1. α-cristobalite SiO₂(101) with 4.9 Q³ silanols/nm², C atom (in C3H10N, which has no bond to the surface; bonded to 2 H, N and C) of reacted HNEtMe (turned into C3H10N (with H from the slab, with no bond to the surface)), 0.61 nm⁻² coverage: PBEsol ΔSCF on r2SCAN+rVV10 geometries (remark: not checked against measurements; other products may be lower) core-level C 1s binding-energy shift (relative to C bonded to 2 H, N and C in gaseous HNEtMe) 0.71 eV
2. a-HfO₂ functionalized with OH at 6.7 groups/nm², C atom (bonded to H and 2 C; one of 5 alike) of intact adsorbed PhSH, 0.84 nm⁻² coverage: PBEsol ΔSCF on r2SCAN+rVV10 geometries (remark: not checked against measurements; one small patch, and a learned potential made the glass) core-level C 1s binding-energy shift (relative to C bonded to H and 2 C in gaseous PhSH, 1.39 and 1.40 Å from its heavy neighbours) -0.77 eV